DFT results

Crystal	Symmetry	Theory	ΔE_f [eV atom⁻¹]
BiNbO4	P3, trigonal	DFT-r2SCAN	-2.16